UOs3B2 (space group P6/mmm) was studied in r2SCAN, where its excess of the DOS just below E$_F$ over the DOS just above E$_F$ equals 17 % and its min(DOS just below E$_F$, DOS just above E$_F$) equals 0.37 per eV per atom.
NaRu$_2$Ge$_2$ (space group #139) was studied in r2SCAN, where its excess of the DOS just below E$_F$ over the DOS just above E$_F$ equals 18 % and its min(DOS just below E$_F$, DOS just above E$_F$) equals 0.45 per eV per atom.
Within r2SCAN, PaOs4B4 (space group P42/n) is found to have an excess of the DOS just below E$_F$ over the DOS just above E$_F$ of -47 % and a min(DOS just below E$_F$, DOS just above E$_F$) of 0.25 per eV per atom.
Within PBE, TiNb2Ni4Pt3 (space group Cm) is found to have an excess of the DOS just below E$_F$ over the DOS just above E$_F$ of -23 % and a min(DOS just below E$_F$, DOS just above E$_F$) of 0.47 per eV per atom.